1. Cu$_2$Te$_2$O$_5$Cl$_2$ (P$\bar{4}$): r2SCAN+U V$_{zz}$(Cu) -12.3 ×10²¹ V/m², Cu quadrupolar asymmetry parameter η$_Q$ 0.25, Cu quadrupolar coupling constant C$_Q$ (absolute value) 65.3 MHz, highest ν$_{NQR}$(Cu) 33.0 MHz, V$_{zz}$(Te) -47.5 ×10²¹ V/m², Te quadrupolar asymmetry parameter η$_Q$ 0.44
2. LiSm2OsO6 (P21/c), 189Os Mössbauer spectrum: DFT-r2SCAN Os IS (vs. 189Ir source) -0.22 mm/s
3. Cu3Pt3Te8 (R-3m): r2SCAN+rVV10 Cu-3d N(E$_F$) per eV per Cu atom 0.32, Pt-5d N(E$_F$) per eV per Pt atom 0.32, Te-5s N(E$_F$) per eV per Te atom 0.033, Te-5p N(E$_F$) per eV per Te atom 0.59
4. MgZrCuZn (F-43m): DFT-r2SCAN absorptive part of the interband relative permittivity at 3 eV 8.8, absorptive part of the interband relative permittivity at 5 eV 12
5. SrPdIn$_6$ (P4/mmm): DFT-r2SCAN formation energy from the elements -0.4 eV atom⁻¹
6. CaPt(BO$_3$)$_2$ (R$\bar{3}$): DFT-r2SCAN pressure derivative of the band gap 12.5 meV/GPa, calculated band gap volume deformation potential -1.64 eV, calculated direct band gap deformation potential ∂E$_g$,dir/∂ln V -1.91 eV, bulk modulus 131 GPa
7. BiInSeS$_2$ (P2$_1$/m): DFT-HSE06 calculated E$_g$^dir 2.22 eV, bandgap calculated with spin–orbit coupling (SOC) 1.82 eV, calculated smallest direct gap including spin–orbit coupling (SOC) 2.03 eV
8. MgCoF5 (C2/c): r2SCAN+U distance between the nearest cobalt and fluorine atoms 1.83 angstrom, distance between the nearest magnesium and fluorine atoms 1.95 angstrom